First-principles data

crystal; symmetry; case; theory; remark; result
chalcopyrite InGaSb2; -; -; GGA-PBEsol; -; cell volume per atom 31.4 A^3/atom
tetragonal PbTiO3; P4mm; Sb_Ti, sublattice concentration 1/8; HSE; doubtful: it relaxed to a cell whose proportions differ from the given one's by over 8%; "calculated largest spacing between adjacent energy levels near the Fermi level 1.684 eV; calculated HOMO-LUMO energy gap ΔEHL 1.684 eV; total magnetic moment per cell 1 μ_B; largest local magnetic moment (spin contribution) 0.684 μ_B"
Ba2Sr2SeTe3; Cmmm; -; GGA-PBEsol; -; bulk modulus K 36 GPa
SrCuTaS4; P21/m; (110) facet, 9.2 Å slab; BLYP+U; doubtful: it includes the strain energy of another functional's geometry; γ_surf 0.21 J/m²
NbRh4Al5; P4/mmm; -; PET-MAD-S 1.6 (machine-learned potential); -; "isotropic shear modulus μ (Hill approximation) 97.33 GPa; aggregate Young's modulus Y (VRH) 245.0 GPa; elastic tensor component C11 297.3 GPa; elastic tensor component C12 96.82 GPa; elastic tensor component C13 116.5 GPa; elastic tensor component C33 268.1 GPa"
K2MoOF5; I4mm; -; RS-DDH; -; calculated Eg 6.22 eV
ScHf2Zn9; C2/m; Cd_Zn (site 2 of 3), sublattice concentration 1/27; GGA-PBEsol; -; energy of substitution 0.45 eV
TiAu4Zn3; Cmmm; -; PBEsol+DMFT; -; "largest long-lived d-shell local moment in the paramagnetic state 0.379 μ_B; max. d-shell μ_inst 1.685 μ_B; ratio of the quasiparticle effective mass to the band mass 1.224"
SrAs2Se2S2; P1; -; GGA-PBEsol; -; cell volume per atom 26.7 A^3/atom
Ir3Rh2Cu2; Imm2; -; MS-B86bl; -; DOS near EF (about ±0.4 eV) 1.051 states/eV per atom
AgNbO3; P21/c; -; GGA-PBEsol; -; conduction-band effective mass 0.60 m_0
SnGe3; P2/m; -; GGA-PBEsol; -; cell volume per atom 25.8 A^3/atom